Computed values

Y2Ni2Se(10-11) surface (space group R-3m), 13.4 Å film by r2SCAN → net magnetization 0.08 μ_B/atom
BaAs2O6 (space group C2/c), tin at the arsenic position (Sn_As) (6-fold site), 1 in 8 by r2SCAN+D3(BJ) → ΔE_sub 0.84 eV
tetragonal strontium molybdate(VI), aluminum at the molybdenum position (Al_Mo), 1 in 4 by PBEsol (remark: doubtful: it relaxed to a cell whose proportions differ from the given one's by over 8%) → total magnetization of the cell 3 μB, max. atomic spin moment ms 0.548 μB
CaInGe (space group P63/mmc) by HISS → bulk elastic modulus 47 GPa